DFT results

Al(C2H5)3(ads) on Al-terminated CuAl2(001), θ phase
functional: r2SCAN+rVV10//rev-vdW-DF2
remark: the same calculation in rev-vdW-DF2 missed its lab check on binding energies
ΔG of adsorption at 200 °C and a pressure of 10 Pa, harmonic adsorbate model: 0.04 eV
ΔG of adsorption at 300 °C and a pressure of 10 Pa, harmonic adsorbate model: 0.32 eV
ΔG of adsorption at 400 °C and a pressure of 10 Pa, harmonic adsorbate model: 0.60 eV

Pca2_1 HfO2 with 12.5 cat.% Y clustered on adjacent cation sites and compensating V_O on 3.12% of O sites, relaxed lattice, Hf28Y4O62 simulation cell
functional: r2SCAN
mean static relative permittivity at constant strain: 25.6
static dielectric constant along the long a axis at fixed strain: 20.7
low-frequency dielectric constant along [010], clamped cell: 24.1
static dielectric constant parallel to the polarization axis c at constant strain: 32.1